Simulation summary

When CoSc2Mg [P4/mmm, no. 123] is calculated with DFT (r2SCAN), the computed VBM–CBM gap is 0.00 eV. We ran DFT (r2SCAN) on AlGa4As5 [Cm, no. 8] and found that its computed VBM–CBM gap is 1.25 eV. When Al0.2Ga0.8As (alloy, F-43m) is measured, the band gap is 1.76 eV (film, low temperature, -400 mV bias, photocurrent onset). We ran HLE17 on the (11-20) surface of In4AlP4Sb [Cm] (4.2 Å film) and found that its computed VBM–CBM gap is 2.24 eV. We ran HSE03+SOC on CuIr2Sc3 (110) [P4/mmm, no. 123] (4.4 Å film) and found that its computed VBM–CBM gap is 0.00 eV. We ran SCAN+rVV10 on MgZnSi2P4 [I-4] and found that its computed VBM–CBM gap is 1.55 eV. When Ag2SiSeTe2 [Cmc21, no. 36] is calculated with hybrid DFT (HSE06), the computed VBM–CBM gap is 1.15 eV. We ran hybrid DFT (HSE06) on Pt5V4Nb [P4/mmm, no. 123] and found that its computed VBM–CBM gap is 0.00 eV. We ran hybrid DFT (HSE06) on Ru3Ta (0001) [R-3m, no. 166] (15.4 Å film) and found that its computed VBM–CBM gap is 0.00 eV. When Zr3Fe2Cu [P4/mmm] is calculated with MS2, the computed VBM–CBM gap is 0.00 eV. When a freestanding sheet of SnSb3Te6 [Cm, no. 8] (2 layers) is calculated with SOGGA, the computed VBM–CBM gap is 0.00 eV. When the (001) surface of RuNbO4 [P-421m] (11.5 Å film) is calculated with DFT (PBEsol), the computed VBM–CBM gap is 0.00 eV. When ThCu2P2 [P-3m1] is calculated with TASK, the computed VBM–CBM gap is 0.59 eV.